Calculated properties

Compound	Symmetry	Functional	Computed least direct gap [eV]
CuAlTeS	Cc	DFT-HSE06	2.51